{"formula": "Cs₂BaSrSb₂", "sg": "No. 49", "case": "superlattice with 1/1 periodicity", "xc": "PBEsol", "K_0 [GPa]": 14}
{"formula": "Cu₂AlGaO₄", "sg": "No. 187", "case": "superlattice with 2/2 periodicity", "xc": "MACE-MPA-0 (machine-learned potential)", "K_0 [GPa]": 151}
{"formula": "Ag₂AlGaO₄", "sg": "No. 166", "case": "superlattice with 1/1 periodicity", "xc": "r2SCAN", "enthalpy of formation [eV/atom]": -1.80}
{"formula": "Sc₃Cu₂", "sg": "No. 164", "xc": "LDA", "remark": "doubtful: it includes the strain energy of another functional's geometry", "enthalpy of formation [eV/atom]": -0.07}
{"formula": "ordered TiSi₀.₅Ge₀.₅", "sg": "No. 26", "case": "superlattice with 1/1 periodicity", "xc": "MACE-MPA-0 (machine-learned potential)", "enthalpy of formation [eV/atom]": -0.67}
{"formula": "Mo₂CoNi", "sg": "No. 25", "xc": "PBEsol", "K_0 [GPa]": 275}
{"formula": "MnCo2Ga4", "sg": "P4/mmm", "xc": "PBEsol+DMFT", "max. long-lived d moment (PM state) [μB]": 1.640, "max. instantaneous d moment [μB]": 2.438, "quasiparticle mass enhancement": 2.792}
{"formula": "Ti₃Al", "sg": "No. 59", "xc": "MACE-MPA-0 (machine-learned potential)", "enthalpy of formation [eV/atom]": -0.27, "measured": "Ti3Al (ε): formation enthalpy -110 kJ/mol"}